DFT results

Task: estimate the Meep, on r2SCAN+D4 result for Bi<sub>2</sub>Se (bismuth selenide) (P-3m1).
Answer: wire-grid extinction ratio at 193 nm 2.7 dB and wire-grid transmittance at 193 nm 16 %

Task: estimate the Meep, on r2SCAN result for BaAg<sub>2</sub>As<sub>2</sub> (barium silver arsenide) (I4/mmm).
Answer: wire-grid extinction ratio at 193 nm 16.8 dB and wire-grid transmittance at 193 nm 27 %

Task: estimate the an index that was given by hand result for Y<sub>3</sub>CBi (Pm-3m) (gap: HSE06, wavelength: 193, period: 100, width: 30, height: 150) (remark: with an index that was given by hand).
Answer: wire-grid extinction ratio at 193 nm 9.2 dB, wire-grid transmittance at 193 nm 24 %, film's refractive index n at 193 nm 0.96 and film's extinction coefficient k at 193 nm 1.71

Task: estimate the Meep, on r2SCAN with the gap of HSE06 result for GdVO4 (I41/amd).
Answer: wire-grid extinction ratio at 193 nm 28.9 dB and wire-grid transmittance at 193 nm 30 %

Q: What does Meep, on r2SCAN give for the Ag-Au-Ga compound Ag<sub>2</sub>Au<sub>3</sub>Ga (C2/c)?
A: The wire-grid extinction ratio at 193 nm is 14.9 dB and the wire-grid transmittance at 193 nm is 25 %.

Task: estimate the Meep, on r2SCAN+rVV10 result for the Ru-In-Sn compound RuIn<sub>2</sub>Sn<sub>2</sub> (C2/m).
Answer: wire-grid extinction ratio at 193 nm 12.8 dB and wire-grid transmittance at 193 nm 30 %

Q: What does Meep, on r2SCAN with the gap of HSE06 give for Sr2YOsO6 (P21/c)?
A: The wire-grid extinction ratio at 193 nm is 7.4 dB and the wire-grid transmittance at 193 nm is 63 %.

Task: estimate the Meep, on r2SCAN+rVV10 result for La<sub>4</sub>Bi<sub>3</sub>Te (lanthanum bismuth telluride) (I4/mmm).
Answer: wire-grid extinction ratio at 193 nm 16.8 dB and wire-grid transmittance at 193 nm 30 %

Task: estimate the Meep, on r2SCAN with the gap of HSE06 result for NaLa2OsO6 (P21/c).
Answer: wire-grid extinction ratio at 193 nm 6.7 dB and wire-grid transmittance at 193 nm 66 %

Q: What does Meep, on r2SCAN give for the Pt-Ag compound PtAg<sub>4</sub> (R-3m)?
A: The wire-grid extinction ratio at 193 nm is 11.3 dB and the wire-grid transmittance at 193 nm is 23 %.

Q: What does Meep, on r2SCAN give for the Sc-Mg-Hf compound Sc<sub>2</sub>Mg<sub>2</sub>Hf (I4/mmm)?
A: The wire-grid extinction ratio at 193 nm is 7.1 dB and the wire-grid transmittance at 193 nm is 23 %.

Q: What does Meep, on r2SCAN+rVV10 give for Sc<sub>3</sub>SbTe<sub>3</sub> (I4<sub>1</sub>32)?
A: The wire-grid extinction ratio at 193 nm is 20.1 dB and the wire-grid transmittance at 193 nm is 27 %.

Q: What does Meep, on r2SCAN+U with the gap of HSE06 give for orthorhombic VPO<sub>4</sub> (Cmcm)?
A: The wire-grid extinction ratio at 193 nm is 7.5 dB and the wire-grid transmittance at 193 nm is 62 %.

Task: estimate the Meep, on r2SCAN with the gap of HSE06 result for orthorhombic CaTiO3 (Pnma).
Answer: wire-grid extinction ratio at 193 nm 21.0 dB and wire-grid transmittance at 193 nm 27 %

Task: estimate the Meep, on r2SCAN result for SrNi5As3 (Cmcm).
Answer: wire-grid extinction ratio at 193 nm 27.5 dB and wire-grid transmittance at 193 nm 28 %

Q: What does Meep, on r2SCAN+rVV10 give for AsTe<sub>3</sub> (R-3m)?
A: The wire-grid extinction ratio at 193 nm is 7.7 dB and the wire-grid transmittance at 193 nm is 51 %.

Task: estimate the Meep, on r2SCAN+rVV10 result for V3Mn4Al (Pmmm).
Answer: wire-grid extinction ratio at 193 nm 12.5 dB and wire-grid transmittance at 193 nm 27 %

Task: estimate the Meep, on r2SCAN result for Nb7Fe6 (R-3m).
Answer: wire-grid extinction ratio at 193 nm 15.4 dB and wire-grid transmittance at 193 nm 33 %

Q: What does Meep, on r2SCAN with the gap of HSE06 give for Al<sub>2</sub>GeTe (I-42d)?
A: The wire-grid extinction ratio at 193 nm is 16.4 dB and the wire-grid transmittance at 193 nm is 34 %.

Q: What does Meep, on r2SCAN+rVV10 give for Bi<sub>4</sub>Te<sub>5</sub>Se (C2/m)?
A: The wire-grid extinction ratio at 193 nm is 8.0 dB and the wire-grid transmittance at 193 nm is 22 %.

Q: What does Meep, on r2SCAN with the gap of HSE06 give for Hf<sub>2</sub>TiO<sub>6</sub> (hafnium titanium oxide) (P4<sub>2</sub>/mnm)?
A: The wire-grid extinction ratio at 193 nm is 21.4 dB and the wire-grid transmittance at 193 nm is 36 %.

Q: What does Meep, on r2SCAN give for the Li-Pu-Ir compound LiPu<sub>4</sub>Ir<sub>3</sub> (Im-3m)?
A: The wire-grid extinction ratio at 193 nm is 17.4 dB and the wire-grid transmittance at 193 nm is 30 %.

Task: estimate the Meep, on r2SCAN+rVV10 result for the Pt-Cd-Bi compound PtCdBi (F-43m).
Answer: wire-grid extinction ratio at 193 nm 13.2 dB and wire-grid transmittance at 193 nm 28 %

Task: estimate the Meep, on r2SCAN+D4 result for rhombohedral Bi.
Answer: wire-grid extinction ratio at 193 nm 5.2 dB and wire-grid transmittance at 193 nm 18 %